compound, symmetry, system, method, remark, isotropic ¹¹⁵In hyperfine coupling a [MHz], axial ¹¹⁵In hyperfine coupling b (A∥ = a + 2b) [MHz]
bixbyite In2O3, "Ia-3, cubic", "Be atom occupying an In lattice site (Be_In), charge +1, spin 1, on the In site with 6 O at a mean 2.19 Å, about C1 symmetry, nucleus: In with 6 O at 2.11 to 2.25 Å, 2.25 Å from the atom with the most spin", PBEsol on HSE06 geometries, "a lower, rearranged state exists; the isotropic part lacks core polarization", -32.9, -1.02